Computed values

CAN-type AlPO4 at 330 K and 1.7 bar, 20% Xe in Kr / PBE-D4 / separation selectivity: 23.6